Computed values

DFT-PBEsol gives the (0001) surface of Ta3W in R-3m (5.6 Å film) a DOS within ~0.2 eV of EF of 1.008 states/eV per atom.

BLYP gives a film, in (11-20) orientation, of SrAgCu (thickness ~11 Å, Au replacing the outermost Ag atoms) (remark: doubtful) a DOS within ~0.2 eV of EF of 0.376 states/eV per atom.

DFT (r2SCAN) predicts that MgPdAu6 in I4/mmm has a DOS within ~0.2 eV of EF of 0.288 states/eV per atom.

MVS gives the (100) surface of SrIrNiSb2 in P4/nmm (film thickness 13.6 Å) a DOS within ~0.2 eV of EF of 0.603 states/eV per atom.

DFT (r2SCAN) gives the (100) surface of HfNbAg in P4/nmm (film thickness 5.1 Å) a DOS within ~0.2 eV of EF of 0.877 states/eV per atom.

hybrid DFT (HSE06) gives a two-dimensional (2D) nanosheet of V3CrSe8 in R-3m (1-layer) (remark: doubtful: the cells may be in different spin or electronic states, so their differences needn't come from the stated change) a DOS within ~0.2 eV of EF of 0.160 states/eV per atom, a spin polarisation in the vicinity of the Fermi level of 41.87 % and a largest local magnetic moment (spin contribution) of 2.937 μB.

DFT-PBEsol gives the (10-10) surface of Sn3BiTe4 in R-3m (film thickness 4.0 Å) (remark: doubtful: the cells may differ in a second way, such as a distortion that only some of them made, so their differences needn't come from the stated change) a DOS within ~0.2 eV of EF of 0.422 states/eV per atom.

hybrid DFT (HSE06) predicts that the (100) surface of Mg3ZnGa4 in Immm (4.5 Å film) (remark: doubtful) has a DOS within ~0.2 eV of EF of 0.421 states/eV per atom.

HSE12 predicts that Ag4CuIn in P3m1 has a DOS within ~0.2 eV of EF of 0.220 states/eV per atom.

HSEsol predicts that the (001) surface of Nb3WMo8 in Immm (film thickness 4.7 Å) has a DOS within ~0.2 eV of EF of 1.109 states/eV per atom.

DFT (r2SCAN) predicts that the (010) surface of LaRu2B2 in Fddd (6.8 Å film) has a DOS within ~0.2 eV of EF of 0.707 states/eV per atom.

r2SCAN+D3(BJ)+SOC gives the (311) surface of Te in Pm-3m (10.5 Å film) a DOS within ~0.2 eV of EF of 0.471 states/eV per atom.

WC predicts that the (11-20) surface of AuInBi in P3m1 (film thickness 7.0 Å) (remark: doubtful) has a DOS within ~0.2 eV of EF of 0.443 states/eV per atom.

hybrid DFT (HSE06) gives the (100) surface of Ag7Cu2 in P-1 (film thickness 9.3 Å) a DOS within ~0.2 eV of EF of 0.224 states/eV per atom.

DFT (LDA) gives a film, in (100) orientation, of CaIrP (~8 Å thick, indexed on the ordered crystal's axes, outermost Ca replaced by La) a DOS within ~0.2 eV of EF of 0.551 states/eV per atom.

DFT (r2SCAN) gives the (010) surface of ScTiN in Pnma (film thickness 9.4 Å) a DOS within ~0.2 eV of EF of 0.801 states/eV per atom.

r2SCAN+SOC gives Hf2TaSe6 in C2/m a DOS within ~0.2 eV of EF of 0.314 states/eV per atom.

rev-vdW-DF2 gives a (010) film of Nb3Pd (about 9 Å thick ({110} on the underlying cubic axes), with Zr for the outermost Nb) a DOS within ~0.2 eV of EF of 1.250 states/eV per atom.

DFT-PBEsol gives the (110) surface of PdAu8 in I4/mmm (film thickness 18.2 Å) a DOS within ~0.2 eV of EF of 0.323 states/eV per atom.

hybrid DFT (HSE06) predicts that the (0001) surface of MoRu2 in P63/mmc (film thickness 6.5 Å) has a DOS within ~0.2 eV of EF of 0.882 states/eV per atom.

r2SCAN+rVV10 gives the (110) surface of V3SiC in Cmcm (8.6 Å film) a DOS within ~0.2 eV of EF of 0.703 states/eV per atom.

DFT-PBEsol predicts that the (311) surface of CaTl3 in Pm-3m (film thickness 5.7 Å) (remark: doubtful) has a DOS within ~0.2 eV of EF of 0.477 states/eV per atom.

DFT (r2SCAN) predicts that the (100) surface of CsCuF3 in I4/mcm (film thickness 12.9 Å) (remark: doubtful) has a DOS within ~0.2 eV of EF of 0.226 states/eV per atom.

hybrid DFT (HSE06) gives the (11-20) surface of Y2PtTe in R3m (10.3 Å film) a DOS within ~0.2 eV of EF of 0.281 states/eV per atom.